DFT results

Calculations on an interstitial cobalt atom in ordered In0.25Al0.75As (P-43m, #215) (ordered alloy) with DFT-HSE06 yield a shortest Co–As bond length, q = +2 of 2.45 Å, a shortest Co–Al bond length, q = +1 of 2.56 Å and a shortest Co–As bond length, q = 0 of 2.37 Å.